Task: estimate the r2SCAN meta-GGA result for interstitial Ga in organosilicate glass (SiCOH) with a CH3/Si ratio of 2/3 (charge state +2, ground-state site in each structural model, averaged over models) (remark: this method missed its lab check; the glass is a bond-switching model).
Answer: NN distance around Ga 2.02 Å

Task: estimate the DFT (PBEsol) result for Ga on Mo's site at the 1/2⟨111⟩ edge dislocation in Mo [Im-3m] (Burgers vector 1/2⟨111⟩, line along ⟨112⟩, glide plane (110), one defect per 7.7 Å of line).
Answer: shortest bond length of Ga at the dislocation core 2.49 Å, Loewdin partial charge of the gallium atom at the dislocation core -0.85 e, distance from the dislocation core center to the most stable site 0.7 Å and percentage excess in Voronoi volume at its preferred site in the pristine core -3.3 %

Task: estimate the r2SCAN meta-GGA result for an interstitial Ga atom in normal-density a-SiO2 generated by bond switching (charge state 0, ground-state site in each structural model, averaged over models) (remark: this method missed its lab check; the glass is a bond-switching model).
Answer: NN distance around Ga 2.83 Å

Q: What does r2SCAN meta-GGA give for interstitially incorporated Ga in amorphous AlN (charge state +1, ground-state site in each structural model, averaged over models) (remark: this method missed its lab check; a learned potential made the glass)?
A: The NN distance around Ga is 1.91 Å.